Computed values

| crystal | system | theory | remark | result |
|---|---|---|---|---|
| clean platinum (111) surface | reaction WF6 → WF5* + F* (dissociative adsorption), cell cross-section 1.07 nm² parallel to the surface | r²SCAN+rVV10 | this method missed its lab check on barriers; a higher saddle may lie on the way; its electronic state is in doubt | transition-state energy relative to the adsorbed state 0.95 eV; transition-state energy relative to the separated reactants 0.51 eV; reverse reaction barrier 0.07 eV; max(E_j − E_i) over all states i and later states j of the reaction path 0.95 eV |
| H atom transfer from adsorbed CF2CCHC(CF2)OH to the Al-terminated θ-CuAl2(001) surface, leaving CF2CCHC(CF2)O* | - | harmonic transition-state theory on optB88-vdW//rev-vdW-DF2 | the same calculation in rev-vdW-DF2 missed its lab check on barriers; the surface itself rearranges | log10 of the forward rate constant in s⁻¹ at 200 °C 6.8; log10 of the forward rate constant in s⁻¹ at 300 °C 7.9; log10 of the forward rate constant in s⁻¹ at 400 °C 8.7; log10 of the reverse rate constant in s⁻¹ at 300 °C, per site at unit coverages -1.4 |
| single molybdenum adatom on silver (111) subjected to 1.5% in-plane biaxial compression | - | r²SCAN+rVV10 | - | shortest interatomic distance to Ag at the top of the lowest hopping barrier 2.77 Å; perpendicular height at the transition state for the most favourable hop, referenced to the clean surface's highest atom 2.23 Å; net Bader charge at the saddle point of the lowest-energy hopping path 0.37 e; magnitude of the adatom's Hirshfeld spin moment at the transition state of the lowest-barrier hop 4.67 μB |
| splitting of surface-bound HCOOH into surface-bound HCOO and H on the ruthenium (0001) surface already carrying 1.9 cyclopentadienyl ligands per square nanometer | 1.59 nm² of surface per periodic cell | optB88-vdW//rev-vdW-DF2 | not checked against measurements | ΔE_rxn (species adsorbed separately) -1.36 eV |